{"formula": "wurtzite ZnSe", "sg": "P63mc", "case": "-3% biaxial strain in the (10-10) plane", "xc": "PET-OMAD-S (machine-learned potential)", "elastic strain energy [meV/atom]": 14.56, "direction-averaged in-plane stress σ_ip (positive for tension) [GPa]": -3.501}
{"formula": "LiThNS", "sg": "R-3m, rhombohedral", "xc": "r2SCAN", "wavenumber of the lowest-lying optical phonon at the Brillouin zone centre (negative if imaginary) [cm^-1]": 91.79, "average high-frequency dielectric constant": 5.746, "isotropically averaged refractive index n(λ → ∞)": 2.397, "refractive index difference n_e − n_o": -0.106}